{"formula": "Mg4ZnSe5", "sg": "R3m", "xc": "PBEsol", "m_h* (harmonic average over directions) [m₀]": 0.452, "modulus of rigidity (Hill average) [GPa]": 16.63, "Hill-averaged Young's modulus [GPa]": 44.97, "elastic stiffness coefficient c11 [GPa]": 78.03, "elastic stiffness coefficient c12 [GPa]": 38.71}
{"formula": "(100)-oriented intermetallic Pd8Au surface", "sg": "I4/mmm, #139", "case": "4.1 Å thick film", "xc": "HSEsol", "computed E_g [eV]": 0.00}
{"formula": "(11-20)-oriented H1 S1 Sc1 surface", "sg": "P-6m2, #187", "case": "3.5 Å thick film", "xc": "PBEsol", "valence band maximum below the vacuum level [eV]": 5.95}
{"formula": "intermetallic Au2Ag2Sn", "sg": "C2/c, #15", "xc": "PBEsol", "heat of formation [eV atom⁻¹]": -0.09}
{"formula": "ZrTiAs", "sg": "I4/mmm", "case": "(100) surface, 5.6 Å film", "xc": "HISS", "density of electronic states g(E) within roughly 0.2 eV on either side of the Fermi level [states/eV per atom]": 0.687}
{"formula": "Ge1 O7 Sc2 Si1", "sg": "P2_1, #4", "xc": "r2SCAN", "V/N [Å³/atom]": 11.9}
{"formula": "Al2 As5 B4 P1", "sg": "Cm, #8", "case": "Sb at the As position (site 3 of 5), 1-in-15 replacement", "xc": "HSE06", "computed widest band gap in the vicinity of the Fermi level [eV]": 1.150, "computed electronic gap between occupied and empty levels [eV]": 1.150}
{"formula": "CoNi4", "sg": "R-3m", "case": "(10-11) surface, 6.3 Å film", "xc": "r2SCAN", "work function φ [eV]": 4.64}
{"formula": "Pt3B2", "sg": "R-3c", "case": "N substituting for B, 1 in 16", "xc": "PBEsol", "density of electronic states g(E) within roughly 0.4 eV on either side of the Fermi level [states/eV per atom]": 0.217}
{"formula": "titanium nickel germanide (TiNiGe)", "sg": "Pnma, #62", "xc": "PBEsol", "computed E_g [eV]": 0.00}
{"formula": "Ag2Te2Se", "sg": "C2/m", "case": "(001) surface, 17.1 Å film", "xc": "TASK", "density of electronic states g(E) within roughly 0.2 eV on either side of the Fermi level [states/eV per atom]": 0.653}
{"formula": "(110)-oriented intermetallic Ru2CoNi2Al5 surface", "sg": "P4/mmm, #123", "case": "8.3 Å thick film", "xc": "r2SCAN", "surface energy γ [J m-2]": 2.11}
{"formula": "In6Ga6As11P", "sg": "Amm2", "xc": "MACE-MPA-0 (machine-learned potential)", "highest Gamma-point phonon wavenumber of the calculated cell [cm-1]": 311.4, "energy of mixing ΔE_mix (reference states: InGaP2 and InGaAs2, both in space group Cmmm) [meV per atom]": -0.951}
{"formula": "calcium indium fluoride (CaInF6)", "sg": "Fm-3m, #225", "xc": "LDA", "density of electronic states g(E) within roughly 0.2 eV on either side of the Fermi level [states/eV per atom]": 1.604}
{"formula": "calcium rhodium fluoride (Ca2RhF8)", "sg": "C2/m, #12", "xc": "r2SCAN", "heat of formation [eV atom⁻¹]": -3.10}
{"formula": "Ca2 F2 S1", "case": "film with its surfaces parallel to the (11-20) planes, thickness t ≈ 10 Å (ordered-cell indices), Zn substitution at the outermost Ca sites", "xc": "HSE06", "computed lowest direct bandgap [eV]": 3.844}